Simulation summary

## ionizing collision of an electron with a free SiHCl₂I molecule producing SiHClI + Cl⁺ + 2e
ωB97M-V//ωB97X-D3(BJ) results
remark: not checked against measurements
thermochemical threshold at 0 K: 17.64 eV

## ionizing collision of an electron with a free InCl₂(PH₃) molecule producing InCl(PH₃) + Cl⁺ + 2e
r2SCAN-D4//ωB97X-D3(BJ) results
remark: not checked against measurements
thermochemical threshold at 0 K: 15.35 eV